Calculated properties

crystal, symmetry, case, theory, remark, isotropic component of the aluminum-27 hyperfine interaction [MHz], axial hyperfine coupling constant b of ²⁷Al with A∥ = a + 2b [MHz]
wurtzite AlN, -, "point defect Ge_N, charge 0, spin 1/2, about C1 symmetry, nucleus: Al with 3 N at 1.85 to 1.89 Å and 1 Ge at 2.27 Å, 2.27 Å from the atom with the most spin", HSE06 hybrid DFT, the isotropic part lacks core polarization, 74.6, 14.1
alpha-Al2O3, R-3c, "Zr on Al's site, charge 0, spin 1/2, about C1 symmetry, nucleus: Al with 6 O at 1.84 to 1.97 Å, 3.57 Å from the atom with the most spin", HSE06 hybrid DFT, the isotropic part lacks core polarization, 4.67, 0.57